First-principles data

WNbSeSTe2 (P3m1) by DFT (LDA) (remark: doubtful: it includes the strain energy of another functional's geometry) => energy of mixing ΔE_mix (reference states: WNbS2Te2 and WNbSe2Te2, both in space group P3m1) 7.425 meV/atom